Calculated properties

- ordered Mg0.75Cd0.25Te (space group P-43m), substitutional tungsten impurity at the magnesium site, atomically ordered alloy: r²SCAN+rVV10 r_min(W–Te), charge state q = +2 2.65 Å, off-center displacement of W (charge state +2) 0.01 Å, r_min(W–Te), charge state q = +1 2.71 Å, off-center displacement of W (charge state +1) 0.08 Å, r_min(W–Te), charge state q = -1 2.79 Å, off-center displacement of W (charge state -1) 0.01 Å